Calculated properties

With DFT-r2SCAN, we obtain for the (110) MgY2Sc surface in P4mm (thickness t = 7.4 Å) a work function Φ of 3.07 eV.
Calculations on the (100) surface of Hf2TaMoSi2 in Pmn21 (5.3 Å film) with DFT-r2SCAN yield a work function Φ of 3.89 eV.
With BEEF-vdW, we obtain for a (001) film of BaNiSi (about 8 Å thick, orientation given in the ordered crystal's axes, with lead in place of the outermost silicon) a work function Φ of 4.28 eV.
With DFT (LDA), we obtain for the (001) ZrCoGe surface in P4/nmm (thickness t = 12.8 Å) a work function Φ of 3.35 eV.
With DFT-r2SCAN, we obtain for the (0001) Pd3In surface in P63/mmc (thickness t = 20.4 Å) a work function Φ of 4.84 eV.
With DFT-HSE06, we obtain for the (100) surface of CaMnNiP2 in I-4m2 (7.5 Å film) (remark: doubtful) a work function Φ of 3.94 eV.
With DFT-r2SCAN, we obtain for the (11-20) Mo2CoNiSi2 surface in R3m (thickness t = 5.8 Å) a work function Φ of 4.59 eV.
With vdW-DF3-opt1, we obtain for the (001) surface of CaPdIn2 in Cmcm (11.6 Å film) a work function Φ of 4.21 eV.
Calculations on the (100) ZrNi2In5 surface in I4/mmm (thickness t = 10.8 Å) with mBEEF yield a work function Φ of 4.37 eV.
With DFT-r2SCAN, we obtain for the (100) Mn2GaGe surface in I4mm (thickness t = 4.1 Å) (remark: doubtful) a work function Φ of 4.21 eV.
With DFT-PBEsol, we obtain for a (100) film of MgLaIrGe2 (≈12 Å thick, La → Y substitution at the outermost La sites) a work function Φ of 3.94 eV.
With AM05, we obtain for the (010) Ti3Cu2Al4 surface in C2/m (thickness t = 4.2 Å) a work function Φ of 4.19 eV.
Calculations on the (100) surface of Ti3CN2 in P4/nmm (9.0 Å film) with HSE12s yield a work function Φ of 3.26 eV.
Calculations on the (001) Ba4PdAu surface in C2/c (thickness t = 12.7 Å) with DFT-r2SCAN yield a work function Φ of 2.36 eV.
Calculations on the (100) surface of Y2Au2Pb in P42/mnm (11.9 Å film) with DFT-r2SCAN yield a work function Φ of 3.53 eV.
With DFT-r2SCAN, we obtain for a (100) film of RuCoNiAl (≈7 Å thick, Al → Pt substitution at the outermost Al sites) (remark: doubtful) a work function Φ of 4.92 eV.
Calculations on the (11-20) Hf2CSn surface in R3m (thickness t = 8.2 Å) with HSEsol yield a work function Φ of 3.76 eV.
Calculations on the (110) Ca3Ag2Zn surface in P4/mmm (thickness t = 5.1 Å) with DFT-PBEsol yield a work function Φ of 2.80 eV.
With DFT (LDA), we obtain for a (101) film of NbPd (~9 Å thick ({111} of the parent cubic lattice)) a work function Φ of 5.07 eV.
With BEEF-vdW, we obtain for the (100) Ni7Si3 surface in C2/m (thickness t = 17.9 Å) a work function Φ of 4.95 eV.
Calculations on the (10-10) surface of RuIr2Co2 in P-3m1 (9.2 Å film) with DFT-PBEsol yield a work function Φ of 4.86 eV.
Calculations on a Si-for-Ge substitution (Si_Ge) in a sheet of TaGeTe4 (1 of 6 replaced) with DFT (LDA) (remark: doubtful: the cells may differ in a second way, such as a distortion that only some of them made, so their differences needn't come from the stated change) yield a work function Φ of 4.68 eV.
With optB86b-vdW, we obtain for the (001) Sc3SeS2 surface in Immm (thickness t = 5.6 Å) a work function Φ of 3.14 eV.
Calculations on a (11-20) film of BaGeAs (≈9 Å thick, As → Sb substitution at the outermost As sites) with DFT-r2SCAN yield a work function Φ of 3.24 eV.
With DFT-PBEsol, we obtain for the (100) Li4CuNBr2 surface in Immm (thickness t = 9.1 Å) a work function Φ of 3.37 eV.
Calculations on the (10-10) ScNi2Sb surface in P63/mmc (thickness t = 10.9 Å) with DFT-PBEsol yield a work function Φ of 3.60 eV.
Calculations on the (100) BaRuP surface in P4/nmm (thickness t = 8.1 Å) with vdW-DF2 yield a work function Φ of 3.42 eV.
With rev-vdW-DF2, we obtain for a (100) film of Ta2WMo6 (roughly 12 angstroms thick, using the ordered phase's crystallographic axes) a work function Φ of 3.78 eV.
Calculations on the (110) Sc4PdIn3 surface in P4/mmm (thickness t = 7.0 Å) with r2SCAN+D3(BJ) yield a work function Φ of 3.93 eV.
Calculations on the (10-11) Ba3Sr2In4 surface in P-3m1 (thickness t = 9.2 Å) with WC yield a work function Φ of 1.80 eV.
With DFT-r2SCAN, we obtain for the (101) Sc2GaSn3 surface in I41/amd (thickness t = 8.2 Å) a work function Φ of 3.72 eV.
With DFT-HSE06, we obtain for the (101) TaRu3Si2 surface in P4/mmm (thickness t = 11.1 Å) a work function Φ of 4.17 eV.